Simulation summary

Calculations on Mgᵢ in γ-InSe with r2SCAN+rVV10 with HSE06 band edges + a hydrogenic model with r2SCAN's band mass (remark: a lower state may be missing; not converged with the cell's size) yield a transition level above valence band (+1/0) of 1.14 eV and a transition level below conduction band (+1/0) of 0.02 eV.
With HISS, we obtain for a vacancy of N in wurtzite AlN (space group P63mc) (net spin 1 μB at charge 0 and 0 μB at charge -1) (remark: the spin is unsure; this method missed its lab check) a transition level above valence band (0/-1) of 5.41 eV and a transition level below conduction band (0/-1) of 1.21 eV.
Calculations on Ir_Si in α-quartz SiO₂ (space group P3₂21, #154) (net spin moment: 1 μB for charge +2, 0 μB for charge +1) with DD-r2SCAN yield a transition level above valence band (+2/+1) of 1.34 eV and a transition level below conduction band (+2/+1) of 9.24 eV.
Calculations on v_Si in zinc-blende Si₀.₅Ge₀.₅ (space group F4̄3m, #216) (ordered alloy, ground-state structure in each charge state) with r2SCAN (remark: the spin is unsure; not checked against measurements) yield a transition level above valence band (0/-1) of 0.29 eV, a pressure coefficient of the transition level's height above the valence band (0/-1) of 25 meV/GPa and a pressure coefficient of the transition level's depth below the conduction band (0/-1) of -42 meV/GPa.
With dielectric-dependent range-separated hybrid r2SCAN, we obtain for the O adatom on free-standing monolayer GeSe (puckered) (remark: the same atoms are lower as another defect; an unsure charge correction; such values missed their lab check) a transition level above valence band (0/-2) of 1.66 eV, a transition level below conduction band (0/-2) of 0.99 eV and a transition level relative to the vacuum level (0/-2) of -3.85 eV.
Calculations on Si on O's site in ZrO2 (space group P42/nmc) with G₀W₀@r2SCAN + r2SCAN relaxation energies (remark: the host's gap may be too narrow; the carriers probably lie mostly on the host's atoms; not converged with the cell's size; not checked against measurements) yield a transition level above valence band (-3/-4) of 5.33 eV.
Calculations on Y_Si in α-Si₃N₄ (space group P31c, #159) (6c site, 4-fold coordinated by nitrogen, average site–N distance 1.74 Å) with r2SCAN with HSE06 band edges (remark: a charge may not be stable; an unsure finite-size correction; the carriers may be the host's own; less sure for a partly filled d or f shell; the host's gap may be too narrow; this method missed its lab check) yield a transition level above valence band (+3/+2) of 0.04 eV and a transition level below conduction band (+3/+2) of 6.10 eV.
Calculations on Ti on Hf's site in monoclinic HfO2 (space group P21/c) with r2SCAN with HSE06 band edges (remark: less sure for a partly filled d or f shell; the host's gap may be too narrow; this method missed its lab check) yield a transition level above valence band (0/-1) of 3.95 eV, a transition level below conduction band (0/-1) of 1.73 eV, a transition level above valence band (-1/-2) of 5.04 eV and a transition level below conduction band (-1/-2) of 0.64 eV.
Calculations on Ruᵢ in GaN (spin state with total moment 1 μB for defect charge +1 and 0 μB for defect charge 0, metastable form of the defect at charge 0) with r2SCAN (remark: one charge is never the lowest (negative U); one charge would lose its carrier to a band; this method missed its lab check) yield a transition level above valence band (+1/0) of 2.54 eV and a transition level below conduction band (+1/0) of -0.18 eV.
Calculations on Y_Ga in α-Ga₂O₃ with DD-RSH-CAM (remark: the host's gap may be too wide) yield a transition level above valence band (+1/0) of 1.45 eV and a transition level below conduction band (+1/0) of 4.46 eV.
With HSE06, we obtain for P_In in ordered In₀.₁₂₅Al₀.₈₇₅N (space group Cm, #8) (chemically ordered alloy) (remark: the host's gap may be too narrow) a transition level above valence band (+2/0) of 3.95 eV and a transition level below conduction band (+2/0) of 0.60 eV.
Calculations on v_O in ordered Hf₀.₅Zr₀.₅O₂ (space group Pc, #7) (O site, 2 Hf + 2 Zr neighbours at a mean 2.19 Å, net moment 1 μB at charge +1 and 0 μB at charge 0, metastable form at charge +1) with DD-r2SCAN yield a transition level above valence band (+1/0) of 4.26 eV and a transition level below conduction band (+1/0) of 2.07 eV.